DFT results

Within SevenNet-l3i5 (machine-learned potential), tetragonal BaIn2AgZn (I4mm) is found to have an energy of formation of -0.4 eV per atom.
Within DFT (LDA), trigonal TaV3Ge2C2 (P3m1) is found to have an energy of formation of -0.6 eV per atom.
Within DFT (LDA), Y4As3Sb (Cmmm) is found to have an energy of formation of -1.5 eV per atom.
Within DFT-PBEsol, cubic Be4IrGa (F-43m) is found to have an energy of formation of -0.4 eV per atom.
Within AM05, BaCa3Pd (Pm-3m) is found to have an energy of formation of -0.2 eV per atom.
monoclinic Y6NiPdAg4 (C2/m) was studied in DFT (r2SCAN), where its energy of formation equals -0.4 eV per atom.
Within DFT (LDA), rock-salt SrO (Fm-3m) is found to have an energy of formation of -3.3 eV per atom. As measured, it has a formation enthalpy of -590.4 kJ/mol (298 K).
Within N12, CdAc2O4 (I4/mmm) is found to have an energy of formation of -2.4 eV per atom.
Within RPA@r2SCAN, tetragonal CaTiPd2 (P4/mmm) is found to have an energy of formation of -0.6 eV per atom.
monoclinic Ge3SSe2 (C2/m) was studied in DFT-PBEsol, where its energy of formation equals -0.2 eV per atom.
Within PET-MAD-S 1.6 (machine-learned potential), monoclinic Mg2PbSnTe4 (P2/m) is found to have an energy of formation of -0.7 eV per atom.
Within r2SCAN+rVV10, orthorhombic Ni2PdO4 (Cmmm) is found to have an energy of formation of -0.9 eV per atom.